First-principles data

thermal ALD of Ru on Ru(10-15) from Ru(C2H5)Cp(CO)2, then O2, doses: 10 Pa for 2 s then 100 Pa for 10 s, with 5 s purges / a mean-field microkinetic model on rev-vdW-DF2 (worse than guessing on published processes) (remark: this model missed its lab check; every site acts as a step edge in the model; the precursor already loosens a ligand as it lands; the model has no sink for the precursor's carbon, so any that stays limits growth; no sign that the precursor is stable; saturation is unsure, as dense layers rebuild the surface; the precursor may go on decomposing, so the real window may end far lower; the film may be impure) / highest temperature of the ALD window, scanned from 50 to 400 °C 400 °C
thermal atomic layer deposition of Rh on Rh(211) from Rh(acac)(CO)2 and NH3, with the metal precursor dosed first, doses: 10 Pa for 2 s then 100 Pa for 10 s, with 5 s purges, acac: acetylacetonate / a mean-field microkinetic model on RPBE//rev-vdW-DF2 (worse than guessing on published processes) (remark: this model missed its lab check; every site acts as a step edge in the model; the precursor already loosens a ligand as it lands; the model has no sink for the precursor's carbon, so any that stays limits growth; no sign that the precursor is stable; saturation is unsure, as dense layers rebuild the surface) / highest temperature of the ALD window, scanned from 50 to 400 °C 400 °C